Calculated properties

beta-Ge2Mo, substitutional Si on the Ge site, 1 in 18
functional: DFT-PBEsol
density of electronic states g(E) within roughly 0.4 eV on either side of the Fermi level: 0.244 states/eV per atom

CHf3N2Zr (space group R3m), substitutional P on the N site (next to 6 Hf), 1 in 8
functional: DFT-r2SCAN
density of electronic states g(E) within roughly 0.4 eV on either side of the Fermi level: 0.439 states/eV per atom

infinite-layer CuO2Sr (space group P4/mmm), substitutional Si on the Cu site, 25% Si
functional: DFT-PBEsol
density of electronic states g(E) within roughly 0.4 eV on either side of the Fermi level: 0.494 states/eV per atom

ordered Hf0.5Zr0.5NbS4 (space group C2/m)
functional: DFT (LDA)
density of electronic states g(E) within roughly 0.4 eV on either side of the Fermi level: 0.370 states/eV per atom

Sr2PdCu3Sn4 intermetallic (space group P-4m2)
functional: BLYP
density of electronic states g(E) within roughly 0.4 eV on either side of the Fermi level: 0.441 states/eV per atom

Rh7Sn intermetallic (space group Fm-3m), substitutional In on the Sn site, 1 in 4
functional: r2SCAN+SOC
density of electronic states g(E) within roughly 0.4 eV on either side of the Fermi level: 1.043 states/eV per atom

Sc4RuRh2Sn intermetallic (space group R-3m), neutral antisite Sc on the Ru sublattice, 32-atom cell
functional: DFT-PBEsol
density of electronic states g(E) within roughly 0.4 eV on either side of the Fermi level: 0.674 states/eV per atom

ZrNi2Si2 (space group I4/mmm), Pb substituting for Ni, 1 in 10
functional: optB88-vdW
density of electronic states g(E) within roughly 0.4 eV on either side of the Fermi level: 0.457 states/eV per atom

211 MAX phase AlCTa2
functional: SCAN
density of electronic states g(E) within roughly 0.4 eV on either side of the Fermi level: 0.301 states/eV per atom

PtNi3Si5 (platinum nickel silicide) (space group P3m1), substitutional Co on the Ni site (next to 1 Pt and 7 Si), 1 in 12
functional: DFT-HSE06
density of electronic states g(E) within roughly 0.4 eV on either side of the Fermi level: 0.229 states/eV per atom

Y2CoPdC (yttrium cobalt palladium carbide) (space group P4/mmm), substitutional Cd on the Pd site, 1 in 6
functional: TASK
density of electronic states g(E) within roughly 0.4 eV on either side of the Fermi level: 0.404 states/eV per atom

Pd7BiAs2 (palladium bismuth arsenide) (space group Fmmm)
functional: DFT (LDA)
density of electronic states g(E) within roughly 0.4 eV on either side of the Fermi level: 0.477 states/eV per atom

ordered TiSi0.5Ge1.5 (space group C222), substitutional Ga on the Si site, 1 in 6
functional: DFT-PBEsol
density of electronic states g(E) within roughly 0.4 eV on either side of the Fermi level: 0.408 states/eV per atom

TiTa6W5 intermetallic (space group Immm), neutral antisite Ti on the W sublattice (site 1 of 3), 24-atom cell
functional: MS1
density of electronic states g(E) within roughly 0.4 eV on either side of the Fermi level: 0.956 states/eV per atom

TaAu4 intermetallic (space group C2/m), neutral H interstitial, 30-atom cell
functional: DFT-r2SCAN
density of electronic states g(E) within roughly 0.4 eV on either side of the Fermi level: 0.548 states/eV per atom

MgScPdNi intermetallic (space group F-43m)
functional: DFT-HSE06
density of electronic states g(E) within roughly 0.4 eV on either side of the Fermi level: 0.490 states/eV per atom

ordered TaSe1.75S0.25 (space group Pm)
functional: mTASK
remark: doubtful: the cells may differ in a second way, such as a distortion that only some of them made, so their differences needn't come from the stated change
density of electronic states g(E) within roughly 0.4 eV on either side of the Fermi level: 0.460 states/eV per atom

NbS7TeW3 (space group P3m1), neutral S vacancy defect (site 1 of 7), 36-atom cell
functional: r2SCAN+SOC
density of electronic states g(E) within roughly 0.4 eV on either side of the Fermi level: 0.237 states/eV per atom

Ni6AlTe2 (nickel aluminum telluride) (space group Cm), neutral antisite Ni on the Te sublattice (5-fold site), 36-atom cell
functional: DFT-PBEsol
density of electronic states g(E) within roughly 0.4 eV on either side of the Fermi level: 0.983 states/eV per atom
degree of spin polarisation around E_F: -8.90 %
total magnetization of the cell: 1.217 μ_B
largest on-site spin moment: 0.681 μ_B

Mg2Ge (magnesium germanide) (space group P31m)
functional: r2SCAN+rVV10
density of electronic states g(E) within roughly 0.4 eV on either side of the Fermi level: 0.194 states/eV per atom

Hf2V3Co intermetallic (space group R-3m)
functional: BEEF-vdW
remark: doubtful: the average over energy may be far from the value at the Fermi level itself, and can even change the other way
density of electronic states g(E) within roughly 0.4 eV on either side of the Fermi level: 1.064 states/eV per atom

C2NZr6 (space group P-31m), substitutional Hf on the Zr site, 1 in 18
functional: HSE12s
remark: doubtful: the cells may differ in a second way, such as a distortion that only some of them made, so their differences needn't come from the stated change
density of electronic states g(E) within roughly 0.4 eV on either side of the Fermi level: 0.578 states/eV per atom

ZnNi2Se4 (space group I41/amd), Ga substituting for Zn, 1 in 4
functional: r2SCAN+SOC
density of electronic states g(E) within roughly 0.4 eV on either side of the Fermi level: 0.619 states/eV per atom

Zr2MoFe3 intermetallic (space group R-3m)
functional: DFT-HSE06
density of electronic states g(E) within roughly 0.4 eV on either side of the Fermi level: 0.520 states/eV per atom
largest on-site spin moment: 2.971 μ_B

HfAuCu4 (space group F-43m)
functional: DFT-r2SCAN
density of electronic states g(E) within roughly 0.4 eV on either side of the Fermi level: 0.406 states/eV per atom

MgY3O (magnesium yttrium oxide) (space group R-3m)
functional: DFT (LDA)
density of electronic states g(E) within roughly 0.4 eV on either side of the Fermi level: 0.742 states/eV per atom

Zr4Bi3 (space group I-43d)
functional: DFT-HSE06
density of electronic states g(E) within roughly 0.4 eV on either side of the Fermi level: 0.613 states/eV per atom

ordered In0.375Al0.625P0.75Sb0.25 (space group Cm), neutral Sb vacancy defect (next to 4 Al), 48-atom cell
functional: WC
density of electronic states g(E) within roughly 0.4 eV on either side of the Fermi level: 0.076 states/eV per atom

LaCr6S8 (lanthanum chromium sulfide) (space group R-3), substitutional P on the S site (3-fold site), 1 in 16
functional: DFT-PBEsol
density of electronic states g(E) within roughly 0.4 eV on either side of the Fermi level: 0.545 states/eV per atom

Hf3Rh2In3 (space group P31m), neutral Hf-on-Rh antisite, 48-atom cell
functional: AM05
density of electronic states g(E) within roughly 0.4 eV on either side of the Fermi level: 0.547 states/eV per atom

Hf2WAl3 intermetallic (space group R-3m)
functional: DFT-HSE06
density of electronic states g(E) within roughly 0.4 eV on either side of the Fermi level: 0.446 states/eV per atom
G_VRH: 105.3 GPa
E_Hill: 257.3 GPa
elastic constant C11: 277.6 GPa
elastic constant C12: 83.11 GPa
elastic constant C13: 93.87 GPa

TiTa2Mo5 (space group I4/mmm)
functional: r2SCAN+SOC
density of electronic states g(E) within roughly 0.4 eV on either side of the Fermi level: 0.793 states/eV per atom